With HSE06 on r2SCAN geometries, we obtain for an O atom (of a hydroxyl; neighbours Ga at 2.01 Å (which has 5 O), Zn at 2.01 Å (4 O), Zn at 2.10 Å (5 O); H at 0.971 Å; 0.97 Å from the defect) at interstitial H (charge +1; as a hydroxyl; nearest metals Ga at 2.4 Å, Zn at 2.4 Å, Zn at 2.5 Å, Zn at 2.8 Å and Ga at 2.9 Å) in InGaZnO₄ (amorphous) (remark: such values missed their lab check; a learned potential made the glass) a C_Q(¹⁷O) of -6.17 MHz and an EFG asymmetry parameter η of 0.63.